With our DFT code (r²SCAN), we obtain for SnSe, doped with 10^16 cm⁻³ Ag, grown at 320 °C with anion share 1 (remark: an upper limit) a log10 of the compensating charge density in cm⁻³ of 12.

Calculations on ZnSc2Al2O7 (Pm) with r²SCAN yield a net spin moment of 0.00 μB per atom.

Calculations on three-coordinate F adjacent to Y in the HfO2 layer of a HfO2 (2 nm)/SiO2 (1.4 nm) gate stack with an interface dipole of +0.2 V with HSE06 trap levels in multiphonon rate equations with Poisson's equation yield a log10 threshold voltage drift (mV) of -0.720.

Calculations on H|Si2|Cl at +2.1% strain with 25×10¹² holes per cm² with VASP (PBE, rigid bands) yield a Stark-induced change in the band gap of -33 meV.

With HSE, we obtain for TlBiAs2O8 (#6) a calculated smallest direct gap of 2.62 eV.

Calculations on KLiS (P4/nmm) with r²SCAN yield an average volume per atom of 21.5 Å³ per atom.

With r²SCAN+rVV10, we obtain for GaTlF6 (#148) a hole effective mass in the heaviest direction of 4.70 m₀, a splitting between the top two valence bands at the VBM of 0.10 eV, a smallest splitting between the lowest and next conduction bands near the conduction band minimum of 5.00 eV and a minimum VB1–VB2 splitting over states near the VBM of 0.04 eV.

With r²SCAN+rVV10, we obtain for the (001) surface of KPdPtGe2 (I4mm) a surface energy σ of 0.71 J/m2.

Calculations on GaAs doped to 10^16.72 cm⁻³ with zinc and grown at 850 °C with the anion chemical potential a fraction 0.48 of the way from the anion-poor to the anion-rich limit with VASP (PBEsol with hybrid band edges) yield a log10 of the hole concentration in cm⁻³ of 16.71, a log₁₀(solubility/cm⁻³) of 19.98 and a thermodynamic supersaturation of -1.40 eV.

Calculations on InP containing 2×10¹⁶ magnesium atoms/cm³ at a strain of +0.6% with VASP (r²SCAN) (remark: the next with an even envelope) yield a separation from the next energy level of 23.6 meV.

With r²SCAN, we obtain for PtPr2 (#62) an average volume per atom of 28.1 Å³ per atom.

With r²SCAN+rVV10, we obtain for LiNa3Si2O6 (#4) a calculated density of 2.65 g/cc, a signed distance to the hull of all other phases (positive above) of 15 meV atom⁻¹ and a cohesive energy of 5.26 eV atom⁻¹.